Calculated properties

According to PET-MAD-S 1.6 (machine-learned potential), the (10-10) surface plane of Bi2 Ga1 Hf3 Zr3 (space group P-62m, #189) (19.7 Å thick film) has a surface energy per unit area of 1.42 J m-2.